Computed values

crystal & space group & theory & net moment [μB per atom] \\
\hline
Ba2H2MgO2 & I4/mmm, No. 139 & hybrid DFT (HSE06) & 0.0 \\